- B7 N1 P6 (I-4m2, No. 119): r2SCAN+rVV10 electron effective mass 0.33 m_e
- Al5 Hf1 Ta1 Ti1 (P4/mmm, No. 123): DFT (PBEsol) calculated band gap 0.00 eV
- ordered Hg0.5Cd0.5S0.5Te0.5 (R3m, No. 160): PET-MAD-S 1.6 (machine-learned potential) shear modulus (Hill average) 14.38 GPa, Young's modulus (Hill average) 38.84 GPa, elastic constant C11 66.00 GPa, elastic constant C12 30.73 GPa, elastic constant C13 30.21 GPa, elastic constant C33 76.82 GPa
- NaLaLiInCl6 (R3): DFT (PBEsol) hole mass (harmonic mean over directions) 3.473 m_e, shear modulus (Hill average) 5.37 GPa, Young's modulus (Hill average) 14.76 GPa, elastic constant C11 26.33 GPa, elastic constant C12 17.48 GPa, elastic constant C13 15.57 GPa
- Al1 P1 (P42/mnm, No. 136): MS2 calculated smallest direct gap 2.303 eV [experimental value: Al1 P1 (zincblende, F-43m): smallest direct gap 3.62 eV (300 K, excitonic gap, photoluminescence)]
- Nb2 Ta1 (Cmmm, No. 65): LDA (VWN) calculated band gap 0.00 eV
- K2HgPbO4 (P2/m): DFT (PBEsol) lowest optical phonon at the zone centre (negative if imaginary) 50.77 cm⁻¹
- Bi3 Ga5 In1 P3 (P3m1, No. 156): PET-OMat-S (machine-learned potential) bulk modulus 44 GPa
- AgAlTe2 (I-42d), at 2 GPa: PET-MAD-S 1.6+D3(BJ) (machine-learned potential) mean lattice thermal conductivity at 300 K 1.469 W/(m K), lattice thermal conductivity across the c axis at 300 K 1.546 W/(m K), lattice thermal conductivity along the c axis at 300 K 1.315 W/(m K), mean lattice thermal conductivity at 300 K with a single isotope of each element 1.477 W/(m K)
- BeCd2ZnS4 (R3m): PET-OMAD-S (machine-learned potential) volume 20.6 Å³/atom
- RbScTe2 (P63/mmc): hybrid DFT (HSE06) calculated smallest direct gap 2.308 eV
- Ag1 Cd1 Sc1 Y1 (P4mm, No. 99): DFT (r2SCAN) (remark: doubtful) resistivity at 300 K 37.9 μΩ cm
- FePt5 (Cmmm): PBEsol+DMFT largest lasting moment of a d shell in the paramagnet 2.924 μB, largest instantaneous moment of a d shell 3.059 μB
- ordered Sn0.75Ge0.25S0.5Se1.5 (Pm, No. 6): rVV10 volume 25.3 Å³/atom
- Re1 S8 Ti1 V2 (Pmm2, No. 25): vdW-DF2 magnetic moment 0.09 μB/atom
- B2 Ga1 N2 Sb1 (P3m1, No. 156): BEEF-vdW density of states within about 0.4 eV of the Fermi level 0.177 states/eV per atom
- Al2 Mg1 S3 Se1 (Cm, No. 8): DFT (r2SCAN) highest zone-centre vibration of the computed cell 476.7 cm⁻¹, energy of mixing from MgAl2Se4 and MgAl2S4 in the P-42m structure 3.957 meV/atom
- H2 Hf1 S1 (R3m, No. 160): RPA@r2SCAN formation energy -0.98 eV/atom
- ordered Mg0.4Zn0.6S0.2Se0.8 (Cm, No. 8): DFT-LDA volume 22.7 Å³/atom
- K1 Na2 P1 S4 (I-42m, No. 121): DFT (PBEsol) hole mass (harmonic mean over directions) 1.508 m_e, elastic constant C11 52.49 GPa, elastic constant C12 15.16 GPa, elastic constant C13 15.52 GPa, elastic constant C33 28.93 GPa
- Hf1 O4 Si1 (Pnc2, No. 30), on the lattice of SiGeO4: DD-PBE0 calculated smallest direct gap 7.619 eV
- K1 Rb1 S5 (Cm, No. 8), at 3 GPa: HISS calculated smallest direct gap 2.793 eV
- ordered Hf0.8Ti0.2S1.2Se0.8 (P3m1, No. 156), +0.5% uniaxial strain along [1-100]: HSE06+D3(BJ) volume 21.6 Å³/atom
- La1 O8 V2 Y1 (I-4m2, No. 119): PET-OMat-S (machine-learned potential) transverse speed of sound in a polycrystal 3.034 km/s, elastic Debye temperature 414.4 K
- C1 Ca1 F1 O3 Rb1 (P-6m2, No. 187): DFT-LDA bulk modulus 67 GPa
- Au2 Ni1 Zn3 (P4/mmm, No. 123): DFT (PBEsol) calculated band gap 0.00 eV
- Al1 Pd2 Pt1 (Fmmm, No. 69): PET-MAD-S 1.6 (machine-learned potential) shear modulus (Hill average) 50.91 GPa, Young's modulus (Hill average) 139.1 GPa, Poisson's ratio (Hill average) 0.366, longitudinal speed of sound in a polycrystal 4.424 km/s, transverse speed of sound in a polycrystal 2.035 km/s, elastic Debye temperature 278.7 K
- Bi4 Sb2 Se3 (P-3m1, No. 164): PET-MAD-S 1.6+D3(BJ) (machine-learned potential) bulk modulus 45 GPa
- Mg1 S6 Zn5 (C2/m, No. 12): WC (remark: doubtful: it includes the strain energy of another functional's geometry) formation energy -0.71 eV/atom
- Fe2 O7 Sb2 (C2/m, No. 12): CHGNet 0.3.0 (machine-learned potential) (remark: not the ground state; doubtful: it relaxed to a cell whose proportions differ from the given one's by over 8%; without LO-TO splitting) highest zone-center phonon 775 cm-1
- As2 O2 Se3 Sr2 (C2/m, No. 12): DFT (PBEsol) formation energy -1.47 eV/atom
- ScZrRhCu (F-43m), +2.25% biaxial strain in the (001) plane, other dimensions held: DFT (PBEsol) (remark: without LO-TO splitting) highest zone-center phonon 226 cm-1